DFT results

## cubic PtCo$_7$ in Fm-3m, #225
DFT-r2SCAN results
largest atomic magnetic moment: 2.04 μ_B
μ_0M_s: 1.74 T
unsigned degree of spin polarisation at E$_F$: 68 %
energy change from FM to the most stable non-FM ordering: 126 meV per magnetic atom

## cubic SnCo$_{10}$B$_3$ in Fm-3m, #225
DFT-r2SCAN results
largest atomic magnetic moment: 1.59 μ_B
μ_0M_s: 0.93 T
unsigned degree of spin polarisation at E$_F$: 67 %
energy change from FM to the most stable non-FM ordering: 45 meV per magnetic atom

## triclinic RhCd$_8$Ag$_{16}$Si$_7$O$_{32}$ in P1, #1
DFT-r2SCAN results
remark: the magnetic order is undecided
largest atomic magnetic moment: 0.41 μ_B
μ_0M_s: 0.01 T
energy change from FM to the most stable non-FM ordering: 0.0 meV per magnetic atom

## RhV2S4 in C2/m
r2SCAN+rVV10 results
largest atomic magnetic moment: 1.52 μ_B
μ_0M_s: 0.00 T
unsigned degree of spin polarisation at E$_F$: 0.00 %
energy change from FM to the most stable non-FM ordering: -117 meV per magnetic atom